## gas-phase dissociation Al(hfac) → Al + hfac, hfac: hexafluoroacetylacetonato
B2GP-PLYP-D3(BJ)//ωB97X-D3(BJ) results
remark: not checked against measurements
ΔE_diss(0 K): 5.42 eV

## amorphous carbon-doped silicon oxide (SiCOH) with a methyl/Si molar ratio of two thirds (represented by Si27C18O45H54), reaction Si-O + H2 → Si-H + H-O of one molecule with one Si-O bond, at the transition state for one 1.64 Å bond selected for low TS energy, attacked Si coordinated to 3 O and 1 C, leaving O to 2 Si at 127° to that bond
r²SCAN+rVV10 results
remark: the glass is a bond-switching model
Bader charge on Si at the site of attack: 3.07 e
q_Bader(leaving O): -1.54 e
Bader charge on the attacking H atom of the molecule: -0.61 e
Bader charge q(H) of the transferred atom: 0.57 e

## SiCl2F2 on the Si-terminated C49-TiSi2(021) surface (a < c < b)
optB88-vdW//rev-vdW-DF2 results
remark: the same calculation in rev-vdW-DF2 missed its lab check on binding energies
G_ads (harmonic), 10 Pa, 200 °C: 0.82 eV
G_ads (harmonic), 10 Pa, 300 °C: 1.05 eV
G_ads (harmonic), 10 Pa, 400 °C: 1.28 eV

## gas-phase dissociative electron attachment e⁻ + Al(iBu) → Al⁻ + iBu
B2GP-PLYP-D3(BJ)//ωB97X-D3(BJ) results
remark: not checked against measurements
Eth (thermochemical, 0 K): 2.45 eV

## oxygen vacancy near the a-HfO2/a-Al2O3 interface, 0.5 Å deep in the a-HfO2 layer measured from interface 2, bonded to 1 Al and 3 Hf
HISS results
remark: one site in one model; not converged with the cell's size; a lower structure may be missing; the same calculation in HSE06 missed its lab check
trap energy ET − EV for the +2/0 transition, with respect to the a-HfO2 valence band: 4.50 eV

## periodic (110) heterostructure of rutile-structured TiO2 and ZrO2, P-1, 2:2 cation planes per period, zero-stress geometry, ideal rutile frame with a ≤ b, monodomain, fixed strain, 0 K
r²SCAN+rVV10 with PBEsol's Born charges and ε∞ results
remark: this method missed its lab check; undoped rutile TiO2 comes out much too soft
dielectric constant perpendicular to the layers from a finite difference between ±1 MV/cm: 50.5
polarization change ΔP⊥ under 1 MV/cm applied normal to the layers: 4.38 μC cm⁻²
energy stored per unit volume at 1 MV/cm along the layer normal: 2.17 J/cm³

## La-doped wurtzite AlN (8.33% of cations replaced), dopants in full columns along [0001], fully relaxed Al44La4N48 supercell
r2SCAN results
remark: not checked against measurements
a-axis lattice constant: 3.173 angstrom
lattice constant c: 5.108 angstrom

## monoclinic indium gallium zinc oxide in P2/m, Cr(Ga), Ga and Zn ordered in rows, charge +1, spin 1, about Cs symmetry, nucleus: Cr with 5 O at 1.75 to 2.09 Å, part of the defect and with the most spin
DD-PBE0 on HSE06 geometries results
remark: not checked against measurements
⁵³Cr quadrupole coupling constant: 31.5 MHz

## NbF5(OH2) → NbF5 + H2O (gas phase)
r²SCAN-D4//ωB97X-D3(BJ) results
remark: not checked against measurements
ΔE_diss(0 K): 0.79 eV

## Y+Ta co-substituted HfO2 with the tetragonal P42/nmc structure (cation-site fractions: 12.5% Y, 12.5% Ta), cell and ions relaxed to zero stress, single Hf24Y4Ta4O64 SQS cell
HSE06 results
remark: the same calculation in r2SCAN+rVV10 missed its lab check; the tetragonal cell is distorted, and is tetragonal only on average; functionals disagree widely
mean static relative permittivity at constant strain: 47.4
lowest eigenvalue of the clamped static dielectric tensor: 23.9
intermediate principal static dielectric constant at constant strain: 43.4
largest principal static dielectric constant at fixed strain: 75.0

## single gas-phase pair of neutral Cl and Hf atoms, energetically most favorable electronic state identified
scalar-relativistic r²SCAN results
highest occupied molecular orbital energy at a separation of 1.3 Å: -3.72 eV
highest occupied molecular orbital energy at a separation of 1.4 Å: -3.33 eV
highest occupied molecular orbital energy at a separation of 1.5 Å: -3.18 eV
highest occupied molecular orbital energy at a separation of 1.6 Å: -3.19 eV
highest occupied molecular orbital energy at a separation of 1.8 Å: -3.44 eV
highest occupied molecular orbital energy at a separation of 2 Å: -3.82 eV

## monoclinic gallia, Ni(Ga), Ga site with O coordination number 6 and average bond distance 2.00 Å, supercell moment 0 μB for charge +1, 1 μB for charge 0
HISS + one-dimensional multiphonon theory with HSE06 coupling results
remark: the host also self-traps holes; such values missed their lab check badly, and real capture can be far faster
hole-capture cross section of the 0 charge state at 300 K, direct multiphonon process: 1.3e-15 cm²

## a-HfO2 functionalized with OH at 6.7 groups/nm², N atom (bonded to 2 C and Si, and to Hf of the surface) of intact adsorbed SiMe3(NMe2), surface coverage 0.84 nm⁻²
r²SCAN on r²SCAN+rVV10 geometries results
remark: one small patch, and a learned potential made the glass
Bader effective charge of nitrogen in the ground state: -1.48 e
q_Bader(N) with the core hole (hole charge included): -1.31 e
increase in the adsorbate's Bader electron population with the core hole (an overestimate of the charge transfer): 0.13

## amorphous oxide of In and Zn in the atomic ratio 2:1, O atom (bonded to 1 In and 3 Zn; 3.24 Å from the defect) at an O vacancy (charge +2; the missing O was bonded to 3 In; nearest metals In at 2.2 Å, In at 2.4 Å, In at 2.6 Å, In at 3.2 Å and Zn at 3.3 Å)
r2SCAN results
remark: such values missed their lab check; a learned potential made the glass
C_Q(¹⁷O): 1.68 MHz
asymmetry parameter of the nuclear quadrupole interaction: 0.13

## intermediate in the aqueous cleavage of the Si-F bond of Si(OH)3-F by NH3, 3 further explicit waters, etchant at 1 mol/L, associative path; at this point: adduct
ωB97M-V/SMD//B3LYP-D4 results
Si–F(leaving group) Wiberg bond index: 0.51
q_IAO(central Si): 1.92 e
leaving-fluorine IAO charge: -0.65 e
bond order (Wiberg) of the new Si–N linkage: 0.44

## Al-doped Si3Ge (P-4m2, 1.56% of Ge sites substituted, 1.9×10²⁰ cm⁻³), ordered-alloy model without spin-orbit coupling, periodic arrangement of neutral dopant atoms, undoped bulk r2SCAN cell dimensions
TASK on r²SCAN geometries results
remark: the same calculation in HSE06 missed its lab check
theoretical bandgap shift of the undoped host with the same number of holes and a uniform compensating background: 0.004 eV
optical mass of the pristine host at the same hole density with compensating jellium: 0.287 m_0
unscreened plasma energy of the pristine host with as many holes and a uniform compensating background charge: 0.952 eV

## β-Si3N4(0001) with 6.0 F and 6.0 NH per nm², C atom (in C4H10AlO; bonded to H, O and 2 C) of reacted AlMe2(OiPr) (split into C4H10AlFO (with F from the slab, on F) and CH3 (on Si)), surface coverage 0.67 nm⁻²
r²SCAN ΔSCF on r²SCAN+rVV10 geometries results
remark: its lab check passed, but had no case like this; other products may be lower
C 1s BE (vs. E_vac of the adsorbate-free surface, one-point calibration to experiment): 291.28 eV

## gas-phase dissociative ionization e⁻ + MoCl5(SMe) → MoCl5 + SMe⁺ + 2 e⁻
ωB97M-V//ωB97X-D3(BJ) results
remark: not checked against measurements; spin-contaminated
Eth (thermochemical, 0 K): 9.91 eV

## amorphous oxide of Ga and Zn in the atomic ratio 2:1, Ga atom (neighbours O at 1.81, 1.86, 1.91 and 1.92 Å; nearest metal Ga at 2.78 Å; 2.18 Å from the defect) at an O vacancy (charge +2; the missing O was bonded to 3 Ga; nearest metals Ga at 2.2 Å, Ga at 2.2 Å, Ga at 2.8 Å, Ga at 3.3 Å and Zn at 3.4 Å)
HSE06 ΔSCF on r²SCAN geometries results
remark: not checked against measurements; a learned potential made the glass; includes a lasting rearrangement of the glass; without the cell's charged background, about 0.2 eV higher per unit of positive charge
gallium 2p core-level binding energy minus its mean value in the film without defects: 0.75 eV

## amorphous HfO2 on amorphous SiO2, O atom (bonded to 3 Hf at 2.07 to 2.31 Å and 1 Ti at 2.67 Å; bonded to the added Ti; 1.6 Å into the amorphous HfO2 from the interface) at Ti on Hf's site (charge -4; spin moment 2 μB; at the interface) in a stack
HSE06 ΔSCF results
remark: atoms' shifts narrowly missed their lab check; one small model of the interface; the mean of any spin-split line; includes a wider rearrangement of the stack; atoms move off their sites
oxygen 1s binding energy minus its average over the interior of the amorphous HfO2 lacking the defect: -1.38 eV

## reaction Ni(tmeda)Cl2* → NiCl2* + tmeda* on Si-terminated NiSi2(111), tmeda: tetramethylethylenediamine
optB88-vdW//rev-vdW-DF2 results
remark: the same calculation in rev-vdW-DF2 missed its lab check; the path may rise further; a lower path, on which other bonds change too, may exist; it probably has a faster way to split; only an estimate, as no saddle converged
activation energy from the adsorbed reactant: 0.73 eV
transition-state level on the energy profile, with the gas-phase reactant as zero: -1.02 eV

## SiO2 glass, one NH3 molecule, at the bottleneck of one simulation cell, within a ring of 9 Si and 9 O, centered 1.99 Å from the nearest atom of the unperturbed glass, shortest contact H···O 2.14 Å
transition-state theory on r²SCAN+rVV10 results
remark: not checked against measurements; a learned potential made the glass; may hold only below about 10^3 Pa; a lower path may be missing; uncertain by an order of magnitude or more; a real film may be far more permeable
base-10 logarithm of the gas permeability of that cell in mol/(m·s·Pa) at 25 °C in the dilute limit: -19.9

## hydroxylated bixbyite Y2O3(111), with 3.1 bridging OH per nm², after replacing 1.0 OH per nm² by Cl, reaction OH(surface) + HCl(g) → Cl(surface) + H2O(g), 1.94 nm² cell
(RPA+rSE)@PBEsol//r²SCAN+rVV10 results
remark: not checked against measurements; rSE may overbind here
cumulative average reaction energy up to this coverage, starting from zero: -0.95 eV

## zinc-blende gallium monoarsenide, (As(Ga) + O(As)) complex, charge +1, atom: O with 3 Ga at 1.99 to 2.00 Å, part of the defect
r2SCAN results
ground-state partial charge on oxygen from Bader analysis: -1.16 e

## the gas-phase reaction Al(CH3CH(CH2)CH3)I2 → Al(CH3CH(CH2)CH3)I + I
r²SCAN+rVV10//PBE0-D3(BJ) results
remark: not checked against measurements
ΔH_rxn at 298 K: 331.6 kJ/mol

## CH2CHCHCHO/Rh(211) adsorption system
rev-vdW-DF2 results
shortest C–Rh bond length between adsorbate and surface: 2.12 angstrom
shortest O–Rh bond length between adsorbate and surface: 2.02 angstrom
length of the longest C-C bond within the adsorbed species: 1.45 angstrom
adsorbate C–O bond length: 1.32 angstrom

## bare Mo(110), reaction FC6H4NH2 → C6H5FN* + H* (by N-H scission), 1.12 nm² cell
rev-vdW-DF2//r²SCAN+rVV10 results
remark: r2SCAN+rVV10 missed its lab check on barriers
Ea from the adsorbed state: 0.89 eV
transition-state energy referenced to the reactants at infinite separation: -2.09 eV

## single gas-phase pair of neutral K and Os atoms, energetically most favorable electronic state identified
scalar-relativistic r²SCAN results
highest occupied molecular orbital energy at a separation of 2.2 Å: -3.94 eV
highest occupied molecular orbital energy at a separation of 2.4 Å: -3.59 eV

## H3PO4-assisted Si-O hydrolysis step in aqueous etching of SiO2 (modeled by the SiF3-OSiH3 cluster), 3 additional explicit water molecules, 1 M etchant, associative mechanism
r²SCAN-D4/SMD//B3LYP-D4 results
remark: this method missed its lab check
Gibbs energy change ΔG for forming the prereaction complex from the separated reactants at 25 °C: 17.1 kJ/mol
ΔG‡(TS1) vs. separated reactants (Si–O formation, 25 °C): 36.3 kJ/mol
Gibbs free energy at 25 °C of adduct intermediate Int1 referenced to the infinitely separated reactants: 9.8 kJ/mol
Gibbs energy ΔG of the 2nd intermediate (addition complex) relative to the infinitely separated reactants at 25 °C: 19.4 kJ/mol
Int3 adduct free energy vs. free reactants (25 °C): 23.8 kJ/mol
ΔG‡ of TS4 (Si–O bond scission) measured from the separated reactants at 25 °C: 39.6 kJ/mol

## O-vacancy defect in a-In-Ga-Zn-O of metal composition In:Ga:Zn = 1:3:2 (atomic), sample #5 (168 atoms), Fermi level at the CBM, relative to ½O2
HISS results
remark: a learned potential made the glass; not checked against measurements
minimum formation energy among the sites for charge +2: 3.85 eV
minimum formation energy among the sites for charge 0: 3.19 eV

## clean Cu2O(111) with adsorbed H2S, adsorbed as the whole molecule, 0.81 per square nanometre
r²SCAN+rVV10 results
remark: distant slab atoms move, so it may depend on the cell's size; the surface is metastable, as it has a lower form
sum of the net atomic Bader charges over the adsorbate: 0.16 e
adsorbate-induced shift of the vacuum level: -0.68 eV

## gas-phase dissociative electron attachment e⁻ + MoCp(CO)2(NO) → MoCp(CO)(NO)⁻ + CO
r²SCAN-D4//ωB97X-D3(BJ) results
remark: not checked against measurements
Eth (thermochemical, 0 K): 0.87 eV